| formula | symmetry | case | method | remark | result |
|---|---|---|---|---|---|
| C2Cl2FNS | P212121 | +1.2% biaxial strain parallel to (001) | HSE06+D3 | - | first-shell Cl bond distance (max.) 1.750 Å; strain perpendicular to the (001) plane -0.895 % |
| Cl | Pbca | at a pressure of 4 GPa | HSE06+D3 | - | first-shell Cl bond distance (max.) 1.964 Å; relative volume change -29.35 % |
| C9H4Cl3IO | P-1 | at a pressure of 6 GPa | r2SCAN+D3(BJ) | - | first-shell Cl bond distance (max.) 1.718 Å; relative volume change -21.43 % |
| C10H10Cl4N2Pt | C2/m | at 1 GPa | r2SCAN+D3(BJ) | - | first-shell Cl bond distance (max.) 2.804 Å; relative volume change -4.419 % |
| C7H7Cl2CuN7 | P-1 | at 1.5 GPa | r2SCAN+D3(BJ) | doubtful: two programs disagree under rVV10 | first-shell Cl bond distance (max.) 2.795 Å |
| C2HCl5 | Pnma | +2.4% axial strain in the [001] direction | r2SCAN+D3(BJ) | - | first-shell Cl bond distance (max.) 1.778 Å |
| CH2ClI | Pna21 | -0.5% biaxial strain in the (001) plane | r2SCAN+D3(BJ) | - | first-shell Cl bond distance (max.) 1.770 Å |
| Si2HCl5 | P21/c | +3.6% axial strain in the [001] direction | HSE06+D3 | - | first-shell Cl bond distance (max.) 2.038 Å |
| C7H8Cl2O4 | C2 | at a pressure of 4 GPa | HSE06+D3 | - | first-shell Cl bond distance (max.) 1.741 Å; relative volume change -17.67 % |
| HfCl4 | P2/c | -1% biaxial strain parallel to (001) | rev-vdW-DF2 | - | first-shell Cl bond distance (max.) 2.651 Å; strain perpendicular to the (001) plane 0.496 % |
| C5H14ClN3 | P21/c | at a pressure of 4 GPa | HSE06+D3 | - | first-shell Cl bond distance (max.) 2.242 Å; relative volume change -16.61 % |
| C20H8Cl4N2 | P21/c | at a pressure of 4 GPa | r2SCAN+D3(BJ) | - | first-shell Cl bond distance (max.) 1.712 Å; relative volume change -15.69 % |
| YAlCl6 | C2 | +1% biaxial strain parallel to (001) | HSE06+D3 | - | first-shell Cl bond distance (max.) 2.649 Å; strain perpendicular to the (001) plane -0.394 % |
| C6H16Al2Cl4N2 | P-1 | - | r2SCAN+D3(BJ) | - | first-shell Cl bond distance (max.) 2.117 Å |
| GaSCl | Amm2 | -0.75% biaxial strain parallel to (001) | HSE06+D3 | - | first-shell Cl bond distance (max.) 2.122 Å; strain perpendicular to the (001) plane 0.041 % |
| C4H10Cl2N10Zn | C2/c | +1.2% biaxial strain parallel to (001) | HSE06+D3 | - | first-shell Cl bond distance (max.) 2.660 Å; strain perpendicular to the (001) plane -0.678 % |
| C6Al2Cl10N2S4 | P-1 | - | HSE06+D3 | - | first-shell Cl bond distance (max.) 2.169 Å |
| C6H10Cl4N4Pt | P-1 | at a pressure of 1 GPa | HSE06+D3 | - | first-shell Cl bond distance (max.) 2.298 Å; relative volume change -6.604 % |
| C4Cl4S3 | P-1 | at a pressure of 1 GPa | HSE06+D3 | - | first-shell Cl bond distance (max.) 2.032 Å; relative volume change -10.20 % |
| AuCl3 | P21/c | at 1.5 GPa | r2SCAN+D3(BJ) | - | first-shell Cl bond distance (max.) 2.347 Å; relative volume change -8.344 % |
| C12H11Cl3CoN6 | P-1 | at a pressure of 0.5 GPa | r2SCAN+D3(BJ) | - | first-shell Cl bond distance (max.) 2.532 Å; relative volume change -3.393 % |
| C12H12Br2Cl2AuN2 | P-1 | +1.2% axial strain in the [100] direction | r2SCAN+D3(BJ) | - | first-shell Cl bond distance (max.) 1.720 Å |
| Pb2ZnO2Cl2 | C2/m | +3% biaxial strain in the (001) plane | r2SCAN+rVV10 | - | first-shell Cl bond distance (max.) 2.681 Å; strain perpendicular to the (001) plane -3.167 % |
| C18H16Cl2N4Pd | P-1 | at a pressure of 1.5 GPa | HSE06+D3 | - | first-shell Cl bond distance (max.) 2.290 Å; relative volume change -8.966 % |